DFT results

We ran r²SCAN on HSE06 geometries on Sr on Zr's site next to Ta on Zr's site in monoclinic ZrO2 (P21/c) (charge -2, spin 1/2, about C1 symmetry, nucleus: O with 1 Zr at 1.99 Å, 1 Ta at 2.00 Å and 1 Sr at 2.44 Å, 2.0 Å from the atom with the most spin) (remark: the sign means little, as η is near 1) and found that its quadrupole coupling eQVzz/h of ¹⁷O is -1.70 MHz.